DFT results

monoclinic ordered CoGe$_{0.25}$Si$_{0.75}$ (No. 4), at 5 GPa
functional: GFN1-xTB (tight binding)
average volume per atom: 11.3 Å³ per atom

tetragonal Cu$_2$Sc (No. 139)
functional: r²SCAN+rVV10
average volume per atom: 14.7 Å³ per atom